{"compound": "davemaoite (calcium metasilicate)", "space_group": "Pm3̄m, no. 221", "system": "W dopant on a Ca site, 1 in 8", "method": "r2SCAN", "M_tot per cell [μ_B]": 4, "largest on-site spin moment [μ_B]": 2.978}
{"compound": "β-gallium selenide", "system": "Nb dopant on a Se site, 1 in 16", "method": "rVV10", "M_tot per cell [μ_B]": 1, "largest on-site spin moment [μ_B]": 0.721}
{"compound": "rhombohedral K₂TlAsCl₆", "space_group": "R3, no. 146", "system": "Sr dopant on a K site (site 1 of 2), 1 in 6", "method": "LDA", "M_tot per cell [μ_B]": 1, "largest on-site spin moment [μ_B]": 0.594}
{"compound": "rhombohedral CsLaTe₂", "space_group": "R3̄m, no. 166", "system": "neutral La vacancy defect, 28-atom cell", "method": "PBEsol+SOC", "remark": "doubtful: the moment doesn't fit the electron count, so bands are partly filled on this k-mesh", "M_tot per cell [μ_B]": 1.738, "largest on-site spin moment [μ_B]": 0.126, "max. abs. orbital moment on a single atom [μ_B]": 0.029}
{"compound": "tetragonal RbNiC₂N₂Cl", "space_group": "I4/mmm, no. 139", "system": "neutral C on the Cl site, 28-atom cell", "method": "r2SCAN", "M_tot per cell [μ_B]": 3, "largest on-site spin moment [μ_B]": 1.642}
{"compound": "monoclinic ZnAl₄GeN₆", "space_group": "Cm, no. 8", "system": "neutral N vacancy defect (site 3 of 4), 36-atom cell", "method": "PBEsol", "M_tot per cell [μ_B]": 1, "largest on-site spin moment [μ_B]": 0.092}
{"compound": "Cs5F4Cl", "space_group": "C2/m", "system": "neutral H interstitial, 30-atom cell", "method": "r²SCAN0", "remark": "doubtful", "M_tot per cell [μ_B]": 1}
{"compound": "Rb2PdH6", "space_group": "Fm-3m", "system": "Ba substituting for Rb, 1 in 8", "method": "r2SCAN", "remark": "doubtful", "M_tot per cell [μ_B]": 0.069, "largest on-site spin moment [μ_B]": 0.004}